First-principles data

Within DFT-PBEsol, neutral antisite Al on the Ge sublattice in Al₅Ge (space group Cmmm, no. 65) (cell size N_atoms = 36) is found to have a density of electronic states g(E) within roughly 0.4 eV on either side of the Fermi level of 0.410 states/eV per atom.
Within DFT-PBEsol, Ge on the P site (site 2 of 4) in a sheet of silicon diphosphide (SiP₂) (substituted fraction x = 1/32) is found to have an ionization potential of 5.08 eV.